Calculated properties

crystal & space group & system & theory & remark & result \\
\hline
YbCsBr$_3$ & Pm$\bar{3}$m & - & DD-PBE0 & 4f levels left out & calculated E$_g$^dir 7.076 eV \\
ordered Cd$_{0.25}$Hg$_{0.75}$S & R3m & +1.2% [11$\bar{2}$0] uniaxial strain & PBEsol & - & mean atomic volume 25.4 Å³ per atom \\
PdIr$_3$Sc$_2$Si$_4$ & P$\bar{4}$m2 & - & r2SCAN & - & ΔH$_f$ -0.98 eV per atom \\
VGe2 & Fddd & - & PBEsol & - & D(E) averaged from about 0.4 eV below to about 0.4 eV above E$_F$ 0.535 states/eV per atom \\
IrV$_5$ & Cmmm & - & PET-OMat-S (machine-learned potential) & - & mean atomic volume 13.5 Å³ per atom \\
Au$_2$BaGe & P6$_3$/mmc & at the lattice parameters of BaNi$_2$Ge & HSE06 & - & D(E) averaged from about 0.2 eV below to about 0.2 eV above E$_F$ 0.347 states/eV per atom \\
Zn$_2$Ru$_2$LaC & P4/mmm & - & PET-OMat-S (machine-learned potential) & - & elastic constant C$_{44}$ 70.32 GPa; ν$_{VRH}$ 0.254; polycrystalline longitudinal elastic wave velocity v$_l$ 5.535 km s⁻¹; isotropic aggregate V$_S$ 3.180 km s⁻¹; θ$_D$ from elastic constants 416.6 K \\
TbPtAs & F-43m & - & r2SCAN & - & mean atomic volume 21.8 Å³ per atom \\
HgSiSbAs & I2$_1$2$_1$2$_1$ & - & r2SCAN & - & mass density 6.483 g/cm^3; mean nearest-neighbour (NN) spacing 2.525 Å; cell length a 6.084 Å; lattice constant b 6.186 Å; c-axis lattice parameter 11.58 Å; mean distance between the mercury site and the 4 closest atoms 2.739 Å \\
rutile WO$_2$ & P4$_2$/mnm & (100) biaxial strain, ε = +0.5% & HSE06 & - & D(E) averaged from about 0.2 eV below to about 0.2 eV above E$_F$ 0.154 states/eV per atom \\
RhCo$_2$Nb$_3$ & Cm & pressure: 3 GPa & r2SCAN & - & D(E) averaged from about 0.4 eV below to about 0.4 eV above E$_F$ 0.998 states/eV per atom \\
CuSbF6 & R-3 & - & HSE06+D3(BJ) & - & net magnetic moment μ 0.00 Bohr magnetons per atom \\